Calculated properties

Within MACE-MPA-0 (machine-learned potential), MnMgOS (space group Cm) is found to have a bulk modulus of 88 GPa.